formula & symmetry & system & functional & result \\
\hline
L21 NbCo2Al (110) surface & - & thickness t = 8.3 Å & PBEsol+DMFT & largest lasting moment of a d shell in the paramagnet 0.351 μB; largest instantaneous moment of a d shell 1.747 μB; mass enhancement of the quasiparticles 1.481 \\
BaMn2PAs (100) surface & #107 & thickness t = 5.7 Å & PBEsol+DMFT & largest lasting moment of a d shell in the paramagnet 3.176 μB; largest instantaneous moment of a d shell 3.384 μB \\
Sc15Mo3N16F2 & #5 & middle pair & PBEsol+DMFT & largest lasting moment of a d shell in the paramagnet 0.776 μB; largest instantaneous moment of a d shell 1.822 μB \\
TaMnRuGa & F-43m & neutral Ga-on-Ru antisite, 32-atom cell & PBEsol+DMFT & largest lasting moment of a d shell in the paramagnet 0.945 μB; largest instantaneous moment of a d shell 2.088 μB \\
Cu4O3 & I41/amd & Li substituting for Cu (4-fold site), 1 in 16 & PBEsol+DMFT & largest lasting moment of a d shell in the paramagnet 0.811 μB; largest instantaneous moment of a d shell 0.941 μB \\
Ru5Co3 & P3m1 & - & PBEsol+DMFT & largest lasting moment of a d shell in the paramagnet 0.661 μB; largest instantaneous moment of a d shell 1.617 μB \\
HfTaCrN3 & C2/m & - & PBEsol+DMFT & largest lasting moment of a d shell in the paramagnet 1.880 μB; largest instantaneous moment of a d shell 2.441 μB \\
Fe3Ge & #221 & In(Ge) defect, 1 in every 8 substituted & PBEsol+DMFT & largest lasting moment of a d shell in the paramagnet 1.564 μB; largest instantaneous moment of a d shell 2.207 μB \\
ScPtPdZn & I-4m2 & (100) surface, 4.1 Å film & PBEsol+DMFT & largest lasting moment of a d shell in the paramagnet 0.009 μB; largest instantaneous moment of a d shell 0.633 μB; mass enhancement of the quasiparticles 1.004 \\
MnCo2Ge & Fm-3m & Re substituting for Mn, 1 in 8 & PBEsol+DMFT & largest lasting moment of a d shell in the paramagnet 3.432 μB; largest instantaneous moment of a d shell 3.606 μB \\
CrRu2 & #12 & - & PBEsol+DMFT & largest lasting moment of a d shell in the paramagnet 0.487 μB; largest instantaneous moment of a d shell 2.125 μB; mass enhancement of the quasiparticles 1.343 \\
Sc2MnPt9 & #123 & neutral H(i) defect, 24-atom host supercell & PBEsol+DMFT & largest lasting moment of a d shell in the paramagnet 3.969 μB; largest instantaneous moment of a d shell 4.064 μB \\
SrNiTeO6 & #149 & - & PBEsol+DMFT & largest lasting moment of a d shell in the paramagnet 0.034 μB; largest instantaneous moment of a d shell 1.175 μB \\
HfMn2P2 & - & (100) film, about 8 Å thick (on the ordered crystal's own axes), with Fe for the outermost Mn & PBEsol+DMFT & largest lasting moment of a d shell in the paramagnet 0.497 μB; largest instantaneous moment of a d shell 1.839 μB; mass enhancement of the quasiparticles 1.516 \\
Ta2Rh2In & I4/mmm & (001) surface, 8.4 Å film & PBEsol+DMFT & largest lasting moment of a d shell in the paramagnet 0.068 μB; largest instantaneous moment of a d shell 1.237 μB; mass enhancement of the quasiparticles 1.033 \\
TiMnRuAl & #216 & - & PBEsol+DMFT & largest lasting moment of a d shell in the paramagnet 2.341 μB; largest instantaneous moment of a d shell 2.830 μB \\
NbSiSe & #129 & 2D sheet, layer count 1 & PBEsol+DMFT & largest lasting moment of a d shell in the paramagnet 0.060 μB; largest instantaneous moment of a d shell 1.702 μB; mass enhancement of the quasiparticles 1.089 \\
CrMnCoSi & F-43m & - & PBEsol+DMFT & largest lasting moment of a d shell in the paramagnet 2.576 μB; largest instantaneous moment of a d shell 2.969 μB \\
TlNiO3 (100) surface & #62 & thickness t = 8.0 Å & PBEsol+DMFT & largest lasting moment of a d shell in the paramagnet 1.007 μB; largest instantaneous moment of a d shell 1.432 μB \\
FeCo4Sb4 & #87 & - & PBEsol+DMFT & largest lasting moment of a d shell in the paramagnet 2.151 μB; largest instantaneous moment of a d shell 2.483 μB \\
Fe3Co4Al & #123 & Zn(Co) defect, 1 in every 16 substituted & PBEsol+DMFT & largest lasting moment of a d shell in the paramagnet 2.457 μB; largest instantaneous moment of a d shell 2.705 μB \\
IrCoGe2 (110) surface & #225 & thickness t = 4.2 Å & PBEsol+DMFT & largest lasting moment of a d shell in the paramagnet 0.737 μB; largest instantaneous moment of a d shell 1.559 μB; mass enhancement of the quasiparticles 1.760 \\
FeCoAl2 & P4/mmm & under +2.25% of biaxial strain in the (001) plane & PBEsol+DMFT & largest lasting moment of a d shell in the paramagnet 0.523 μB; largest instantaneous moment of a d shell 1.699 μB \\
BiCrF6 & #148 & neutral V(F) defect, 32-atom host supercell & PBEsol+DMFT & largest lasting moment of a d shell in the paramagnet 3.898 μB; largest instantaneous moment of a d shell 3.936 μB \\